DFT results

Crystal & Space group & Method & Result \\
\hline
monoclinic TaAcRa$_2$O$_6$ & C2/m & hybrid DFT (HSE06) & theoretical lowest direct bandgap 5.12 eV \\
tetragonal Ga$_2$TeS$_2$ & I4$_1$md & HSEsol & theoretical lowest direct bandgap 3.11 eV; theoretical E$_{gap}$ with SO coupling 2.86 eV; mass per unit volume 4.36 g/cc; energy relative to competing phases -20 meV/atom \\
orthorhombic BiLaO$_2$Te & Cmcm & HSE06+D3 & theoretical lowest direct bandgap 2.09 eV; mass per unit volume 8.38 g/cc; energy relative to competing phases 15 meV/atom \\
rhombohedral Ca$_2$PI & R-3m & hybrid DFT (HSE06) & theoretical lowest direct bandgap 2.76 eV; mass per unit volume 3.31 g/cc; energy relative to competing phases -58 meV/atom \\